r2SCAN+rVV10 run on (10-10) surface of β-Si3N4 terminated by NH2 (4.5 nm⁻²) and NH (4.5 nm⁻²), etch step (*N)3Si(OH) + H2O(g) → (*N)2Si(OH)2 + *NH (H2O breaking the Si-N back bond, with a neighbouring group of the surface as the proton's relay), 1.32 nm² cell (remark: charges from the smooth valence density) finished: net Bader charge on the atoms originating from the gas, with the products adsorbed = -0.40 e
r2SCAN+rVV10 run on bare (001) surface of monoclinic ZrO2, etch step HF(g) → F (on 1 Zr) + H (on 1 O), with the surface's Zr-O formed, and Zr-O parted (HF splitting its H-F bond, starting over Zr and O), 1.07 nm² cell (remark: the surface is metastable, as it has a lower form; charges from the smooth valence density) finished: net Bader charge on the atoms originating from the gas, with the products adsorbed = -0.07 e